Computed values

LC-ωPBE-D3(BJ)/SMD//B3LYP-D4 with no outer waters gives the aqueous conversion of [Fe(CN)2(H2O)4]⁺ (octahedral, sextet, ligand bound by 2 C) to [Fe(CN)(HCN)(OH)(H2O)3]⁺ (octahedral, sextet, ligand bound by 1 C and 1 N, protonated at C) (balanced by liquid water; ligand, in any protonation state: cyanide) (remark: not checked against measurements) a standard Gibbs energy change at 25 °C of -10.7 kJ/mol.

ωB97X-D3(BJ) gives gaseous Rh(CO)2(NO)⁻ (doublet, anion of: dicarbonyl(nitrosyl)rhodium) a zero-point energy of 0.598 eV, a lowest harmonic wavenumber of 38 cm-1 and a highest harmonic wavenumber of 2044 cm-1.

ωB97X-D3(BJ) predicts that gaseous AsH2I⁺ (doublet, cation of: iodoarsine) (remark: the ion may have a lower form) has a Hirshfeld charge on the As atom of 0.45 e, a Hirshfeld charge on each H atom of 0.09 e, a Hirshfeld charge on the I atom of 0.37 e, a Hirshfeld spin population on the As atom of 0.54, a Hirshfeld spin population on each H atom of 0.05 and a Hirshfeld spin population on the I atom of 0.37.

r2SCAN+rVV10 predicts that a shorted capacitor of polar (Pca21) Hf0.5Zr0.5O2 (001) between Al(111) electrodes (8 cation planes thick, ordered alloy, fcc Al strained to fit the film, abrupt single-domain model, polarization counted from cubic fluorite, at the interface that the polarization points toward) (remark: not checked against measurements; the electrode is strained by up to 6.9%) has a distance from the film's outermost cations to the electrode's first plane of 2.45 Å, a buckling of the electrode's first plane of 0.19 Å, a Bader charge of the nearer half of the electrode of 1.52 e/nm², a mean Bader charge of the film's outermost O of -1.47 e and a greatest height of the film's O beyond its outermost cations of 0.48 Å.

ωB97X-D3(BJ) gives the post-reaction complex of the silylation Ir(CH<sub>2</sub>CHCH<sub>2</sub>)(CO)<sub>3</sub> + SiH<sub>4</sub> → Ir(SiH<sub>3</sub>)(CO)<sub>3</sub> + CH<sub>3</sub>CHCH<sub>2</sub> in the gas phase (in the singlet electronic state) a Ir-C distance (bond that the reaction breaks) of 2.17 Å, a Ir-C Mayer bond order (bond that the reaction breaks) of 1.21, a H-Si distance (bond that the reaction breaks) of 4.68 Å, a H-Si Mayer bond order (bond that the reaction breaks) of 0.00, a Ir-Si distance (bond that the reaction forms) of 2.42 Å and a Ir-Si Mayer bond order (bond that the reaction forms) of 0.77.

B3LYP-D4/C-PCM predicts that the second intermediate that forms as water, with the help of NH<sub>3</sub>, splits the Si–N bond of the silicon nitride model cluster Si(NHSiH<sub>3</sub>)<sub>2</sub>F-NHSiH<sub>3</sub> in aqueous solution (3 further explicit waters, etchant at 1 mol/L, associative path; at this point: adduct) has a Si-N distance (bond to the leaving group) of 2.023 Å, a Si-O distance (new bond) of 1.667 Å and an angle between the new bond and the bond to the leaving group of 86 degrees.

rev-vdW-DF2//r2SCAN+rVV10 gives the reaction O(g) → O(surface) on originally adsorbate-free Ge(100) with buckled dimer rows in p(2×2) order, with 12.5 O nm⁻² added by adsorption (simulation cell with a 1.28 nm² cross-section parallel to the surface) (remark: r2SCAN+rVV10 missed its lab check on metals; a rebuilt layer, which a real surface needn't reach) a mean reaction energy (from zero up to this coverage) of -5.72 eV.

B3LYP-D4/C-PCM gives the sixth transition state in the aqueous cleavage of the Si-Si bond of Si(NH2)3-SiH3 (a cluster model of silicon-rich nitride) by HF (3 further explicit waters, etchant at 1 mol/L, associative path; at this point: H transfer) a Si-Si distance (bond to the leaving group) of 4.261 Å and a magnitude of the imaginary frequency of 1118 cm-1.

PBEsol on HSE06 geometries predicts that the model's only Si atom bonded to three O and one H in the amorphous SiO2 in a stack of SiO<sub>2</sub> on (001) silicon (model 2) (remark: atoms' shifts narrowly missed their lab check; one small model of the interface; the frozen core made Si's shifts 12% too large in test molecules; includes this model's interface dipole) has an initial-state Si 2p binding-energy shift (relative to the mean line inside the Si) of 0.82 eV.

PW6B95-D3(BJ)//ωB97X-D3(BJ) (ωB97X-V for some structures) gives the reactant complex of the gas-phase abstraction Ni(acac)2 + Cl → Ni(CH3C(O)CHC(CH2)O)(acac) + HCl (quartet; acac: acetylacetonate) (remark: not checked against measurements; a ground state's spin is unsure) an enthalpy at 298 K relative to the separated reactants of -117.8 kJ/mol.

r2SCAN+rVV10//rev-vdW-DF2 gives CHCO(ads) → CH(ads) + CO(ads) on Ir(211) (remark: not checked against measurements) a reaction energy (each species adsorbed separately) of -1.15 eV.

PBEsol + Boltzmann transport gives Os<sub>2</sub>Al<sub>3</sub>-type Ru<sub>2</sub>Al<sub>3</sub>(110) with 16.1 O atoms/nm², randomly deposited and annealed (mean value from 2 model surfaces, 155 Å² per periodic surface cell) (remark: the same calculation in r2SCAN missed its lab check on pure metals; a lower electronic state was found but not used) a diffuseness 1 - p of electron scattering (share of drift momentum lost, 0 if specular) of 0.841, an added resistivity times thickness per surface of a thick film (averaged over current directions) of 41.67 μΩ cm nm, an added resistivity times thickness per surface of a thick film (current along [1-10]) of 27.76 μΩ cm nm and an added resistivity times thickness per surface of a thick film (current along [001]) of 55.59 μΩ cm nm.

harmonic transition-state theory on optB88-vdW//rev-vdW-DF2 gives the reaction Ta(CH<sub>3</sub>)<sub>2</sub>* + H* → Ta(CH<sub>3</sub>)* + CH<sub>4</sub>* on Al-terminated Al<sub>3</sub>Ta(110) (remark: the same calculation in rev-vdW-DF2 missed its lab check on barriers; a lower minimum lies just before the saddle) a log10 of the forward rate constant in s⁻¹ (200 °C, per site at unit coverages) of 3.4, a log10 of the forward rate constant in s⁻¹ (300 °C, per site at unit coverages) of 5.0 and a log10 of the forward rate constant in s⁻¹ (400 °C, per site at unit coverages) of 6.1.

r2SCAN-D4//ωB97X-D3(BJ) predicts that the gas-phase dissociative electron attachment e⁻ + SnMe2(SiH3) → SnMe2 + SiH3⁻ (remark: not checked against measurements) has a thermochemical threshold energy at 0 K of 0.38 eV.

rev-vdW-DF2 predicts that the elementary step cyclo[C(C(C)(CH<sub>3</sub>))CHCHC(CH<sub>2</sub>)CHCH]* + O* -> cyclo[C(C(C)(CH<sub>3</sub>))CHCHC(CH)CHCH]* + OH* on the Ru(10-11) surface (remark: not checked against measurements) has a reaction energy (each species adsorbed separately) of 0.51 eV.

a collision-limit estimate on ωB97M(2)//PBE0-D3(BJ) predicts that the gas-phase reaction SnCl2(NH2Me) → SnCl2 + MeNH2 (remark: not checked against measurements) has a log10 of an upper bound on the high-pressure rate constant in s⁻¹ (200 °C) of 6.2, a log10 of an upper bound on the high-pressure rate constant in s⁻¹ (300 °C) of 8.2 and a log10 of an upper bound on the high-pressure rate constant in s⁻¹ (400 °C) of 9.6.

HSE06 on r2SCAN+rVV10 geometries gives the 2H polytype of MoS<sub>2</sub> (P63/mmc) with bromine replacing 6.25% of the sulfur (2.3×10²¹ dopant atoms per cm³) (bulk layered structure, periodically repeated neutral impurities, r2SCAN+rVV10 lattice of the pure host, spin-orbit coupling not included) (remark: not checked against measurements; the conduction band edge is ill-defined) a shift on doping of the lowest level into which the conduction band edge splits (majority spin) of -0.942 eV, a spectral weight of the lowest level into which the conduction band edge splits (majority spin) of 15 %, a shift on doping of the second-lowest level into which the conduction band edge splits (majority spin) of -0.240 eV, a spectral weight of the second-lowest level into which the conduction band edge splits (majority spin) of 33 %, a shift on doping of the third-lowest level into which the conduction band edge splits (majority spin) of -0.190 eV and a spectral weight of the third-lowest level into which the conduction band edge splits (majority spin) of 21 %.

hybrid DFT (HSE06) predicts that Pd at an interstitial site (Pd<sub>i</sub>) in hexagonal GaN (remark: a lower state may be missing; less sure for a partly filled d or f shell; the host's gap may be too narrow; this method missed its lab check) has a transition level above valence band (+2/+1) of 0.80 eV, a transition level below conduction band (+2/+1) of 2.41 eV, a transition level above valence band (+1/0) of 1.09 eV and a transition level below conduction band (+1/0) of 2.12 eV.

r2SCAN+rVV10 gives (benzene)(1,3-cyclohexadiene)ruthenium adsorbed on hydroxylated α-Al2O3(0001), with 15.3 bridging OH per nm² (adsorbed as the whole molecule, 0.73 per square nanometre) a shortest nonbonded distance from adsorbate Ru to surface H of 3.06 Å, a largest change in Ru-C bond length on adsorption of 0.054 Å and a largest change in C-C bond length on adsorption of -0.013 Å.

rev-vdW-DF2 gives BH<sub>2</sub>OCH(CH<sub>2</sub>N(CH<sub>3</sub>)<sub>2</sub>)(CH<sub>3</sub>)* on Cu(111) (remark: this method missed its lab check on binding energies) a harmonic free energy of adsorption at 10 Pa (200 °C) of 0.67 eV, a harmonic free energy of adsorption at 10 Pa (300 °C) of 0.94 eV and a harmonic free energy of adsorption at 10 Pa (400 °C) of 1.21 eV.

r2SCAN+rVV10 predicts that a stack of MoS2, MoS2 and WS2 (bottom to top) in AbA BcB AbA stacking (stacking notation starts at the bottom, capitals mark anions, common in-plane lattice imposed on the layers) (remark: not checked against measurements) has a share of the conduction band minimum on layer 2 from the bottom of 0.00 % and a share of the conduction band minimum on layer 3 from the bottom of 0.00 %.

LAK on r2SCAN geometries gives an O atom (bonded to 3 Ga; to 4 Ga without the defect; 2.44 Å from the defect) at an O vacancy (charge +2; the missing O was bonded to 3 Ga; nearest metals Ga at 2.1 Å, Ga at 2.1 Å, Ga at 2.3 Å, Ga at 2.7 Å and Ga at 3.1 Å) in Ga<sub>2</sub>O<sub>3</sub> in the amorphous state (remark: such values missed their lab check; a learned potential made the glass) a quadrupole coupling C_Q of ¹⁷O of 3.63 MHz.

transition-state theory on PBE0-D3(BJ) gives the gas-phase reaction Ti(NHtBu)(NMe2)3 → Ti(NH2)(NMe2)3 + Me2C=CH2 (remark: not checked against measurements) a log10 of the high-pressure rate constant in s⁻¹ (200 °C) of -17.6, a log10 of the high-pressure rate constant in s⁻¹ (300 °C) of -12.2 and a log10 of the high-pressure rate constant in s⁻¹ (400 °C) of -8.4.

DD-r2SCAN predicts that a Fe-on-Si substitution (Fe<sub>Si</sub>) in β-Si<sub>3</sub>N<sub>4</sub> (overall spin moment 5 μB when the defect charge is -1, 4 μB when it is -2) (remark: such barriers missed their lab check, and real ones can be far lower) has a classical capture barrier from the configuration-coordinate curves (electron capture at charge -1) of 1.76 eV and a Marcus capture barrier (electron capture at charge -1) of 1.51 eV.